DFT results

We ran PBE+D3 on a (11-20)-oriented surface of CdZn2Te3 [P3m1, trigonal] (8.7 Å slab) and found that its calculated smallest valence-to-conduction band gap at the same k-point is 1.804 eV. When marshite (CuI) is calculated with HSE06+D3(BJ), the calculated smallest valence-to-conduction band gap at the same k-point is 2.695 eV. Measurements on it find a band gap of 3.1 eV (γ, direct).